Computed values

Within DD-PBE0 on HSE06 geometries, magnesium substituting for aluminum neighboring germanium substituting for aluminum (MgAl–GeAl) in corundum (aluminum(III) oxide) (charge +1, spin 1/2, about C1 symmetry, nucleus: Al with 6 O at 1.83 to 2.01 Å, 1.85 Å from the atom with the most spin) (remark: HSE06, which gave the structure, may spread the hole too far) is found to have a quadrupole coupling eQVzz/h of ²⁷Al of 2.52 MHz and a net spin on the atom (in its Voronoi cell) of -0.008 electrons.
Hafnium substituting for aluminum neighboring germanium substituting for aluminum (HfAl–GeAl) in wurtzite aluminium nitride [P63mc] (charge +1, spin 1/2, about C1 symmetry, nucleus: Al with 4 N at 1.88 to 1.89 Å, 3.16 Å from the atom with the most spin) was studied in r2SCAN on HSE06 geometries (remark: this charge is never the stable one), where its quadrupole coupling eQVzz/h of ²⁷Al equals 1.96 MHz and its net spin on the atom (in its Voronoi cell) equals 0.012 electrons.